{"formula": "TlSrUBr₆", "sg": "P-31c", "xc": "r²SCAN+U", "volume [A^3/atom]": 40.4}
{"formula": "C₁₁H₈N₂S", "sg": "P2₁", "xc": "r²SCAN+rVV10 shifted to the HSE06 gap", "direct-transition absorption onset at α = 1 × 10⁴ cm⁻¹ [eV]": 3.76, "calculated absorption onset energy minus bandgap [eV]": 0.06, "direct-transition absorption onset at α = 10 × 10⁴ cm⁻¹ [eV]": 3.83, "direct-transition absorption coefficient α(589 nm) [per μm]": 0.00, "ideal solar cell efficiency for a 0.5 μm thick absorber with direct absorption only [%]": 0.4}
{"formula": "Li₂ScIO₆", "sg": "R3", "xc": "r²SCAN", "electron occupation of the 3d subshell per scandium atom": 1.2, "centroid of the occupied Sc 3d PDOS (E_VBM = 0) [eV]": -2.74, "electron occupation of the 5p subshell per iodine atom": 1.4, "centroid of the occupied I 5p PDOS (E_VBM = 0) [eV]": -5.89, "electron occupation of the 2p subshell per oxygen atom": 5.0, "centroid of the occupied O 2p PDOS (E_VBM = 0) [eV]": -2.01}
{"formula": "Hf₂Ag", "sg": "I4/mmm", "xc": "r²SCAN", "volume [A^3/atom]": 20.4}